formula & case & functional & remark & e²qQ/h of ²⁷Al [MHz] & N↑ − N↓ in the atom's Voronoi cell [electrons] \\
\hline
AlN & Sc_Al-Ge_Al, charge 0, spin 1/2, about C1 symmetry, nucleus: Al with 4 N at 1.87 to 1.90 Å, 3.17 Å from the atom with the most spin & PBEsol on HSE06 geometries & this charge is never the stable one & -2.20 & 0.011 \\